compound	space group	functional	ΔE$_{f}$ [eV per atom]
AgBiCs$_{2}$Se$_{3}$	P2$_{1}$3	r2SCAN+rVV10	-0.8
Cl$_{32}$Sc$_{6}$Sn$_{7}$	P-3	r2SCAN+rVV10	-1.9
B$_{2}$S$_{4}$W	P-6	r2SCAN+rVV10	-0.6
SSeSi	P2$_{1}$/c	vdW-DF3-opt2	-0.5
N$_{2}$NaW	P6$_{3}$/mmc	r²SCAN	-0.5
Bi$_{6}$NiRh$_{2}$	Cm	r²SCAN	-0.1
Pd2Hg2Al	Cmmm	r²SCAN	-0.5
CrPO4	Imma	r²SCAN	-2.4
AlAsGeO$_{8}$Ti	P3$_{1}$	HSE	-2.2
BiCInZr$_{2}$	R3m	r²SCAN	-0.6
HgMg$_{2}$Te$_{3}$	Pnnm	r2SCAN+rVV10	-0.7
Br$_{8}$Nb$_{5}$Te$_{2}$	C2/m	r2SCAN+D4	-0.9
Hf$_{8}$N$_{12}$Ra$_{3}$	P321	r²SCAN	-1.6
HgLi$_{2}$S$_{6}$SnZn$_{2}$	P-4	r²SCAN	-0.9
Fe$_{2}$HfMn$_{4}$Nb$_{3}$Si$_{2}$	Cm	r²SCAN	-0.4
Ag$_{3}$Pt	I4/mmm	r²SCAN	0.0